Calculated properties

DFT (PBEsol) gives InGaSb2 [P-4m2, #115] a formation energy per atom of -0.08 eV atom⁻¹.

MACE-MPA-0 (machine-learned potential) gives Sr3MgO4 [Cmmm, #65] a mean atomic volume of 15.8 Å^3/atom.